When Ti on Hf's site next to a vacancy of Hf in monoclinic HfO2 in P21/c is calculated with DFT-HSE06 (remark: Ti_Hf–v_Hf(-4) may not be converged; Ti_Hf–v_Hf can rearrange into a lower defect; v_Hf(-4) may not be converged), the binding energy (positive if they attract) (Fermi level at mid-gap) is 0.66 eV.